DFT results

PET-OMat-S (machine-learned potential) gives SrPd2Al (R-3m, rhombohedral) a formation energy of -0.7 eV/atom. r2SCAN predicts that a Zn-on-B substitution in Al2BAs3 (I-4m2, tetragonal) (1 out of 5) has a unit cell dimension a of 3.834 Å, a c of 16.50 Å, an average distance from the dopant site to its 4 nearest neighbors of 2.509 Å and a volumetric strain based on volume per atom of 2.610 %.